NaSr3IrO6 (R-3c)
functional: PW91
N(E) within ~0.4 eV of E_F: 0.422 states/eV per atom
DOS spin polarization near E_F: -47.05 %
maximum site-projected spin moment: 1.060 μ_B